Simulation summary

Q: What does r²SCAN give for InGa3Al2N6 (R3) (-1% biaxial strain in the (11-20) plane)?
A: The strain perpendicular to the (11-20) plane is 0.669 %.

Task: estimate the GGA-PBEsol result for CsTaAs2O8 (C2/m) (+1% biaxial strain in the (010) plane, other dimensions held).
Answer: calculated E_g^dir 3.062 eV

Task: estimate the GGA-PBEsol result for Ba3Co2O6 (I4/mmm) (remark: doubtful: two programs disagree under PBEsol).
Answer: electronic density of states near the Fermi level (within about 0.4 eV) 0.647 states/eV per atom

Q: What does GGA-PBEsol give for In4AlAs3Sb2 (Imm2)?
A: The bulk modulus is 52 GPa.

Q: What does DD-r2SCANH give for Cs2PdMgBr6 (I4/mmm)?
A: The calculated electronic band gap is 2.6 eV.

Task: estimate the GGA-PBEsol result for Hf2ZrSiSe8 (P-42m).
Answer: elastic stiffness constant C33 139.6 GPa, elastic stiffness constant C44 13.08 GPa, median photon energy of the optical transitions 2.502 eV, Hill-averaged Poisson ratio 0.398, polycrystalline longitudinal sound velocity 4.167 km/s and S-wave velocity of the polycrystalline material 1.716 km/s

Q: What does r²SCAN give for TiCuB (P-3m1)?
A: The enthalpy of formation is -0.5 eV/atom.

Q: What does HSE give for Ni4AgPdSn8 (C2/m) (-1% biaxial strain in the (001) plane)?
A: The electronic density of states near the Fermi level (within about 0.4 eV) is 0.270 states/eV per atom, the E_strained − E_unstrained is 2.203 meV per atom and the mean in-plane stress (negative in compression) is -1.830 GPa.

Q: What does HSE give for ScNaSnS4 (Imma)?
A: The calculated electronic band gap is 1.5 eV.

Q: What does GGA-PBEsol give for FeInO4 (I41md)?
A: The largest atomic spin magnetic moment is 2.050 μB.

Q: What does PET-MAD-S 1.6 (machine-learned potential) give for WTeO6 (Cmmm) (+1.6% biaxial strain in the (100) plane)?
A: The atomic volume is 15 Å^3/atom.

Q: What does LDA give for NiCo6Ge (P-6m2) (+0.75% biaxial strain in the (0001) plane)?
A: The magnetization M is 1.1 μB per atom.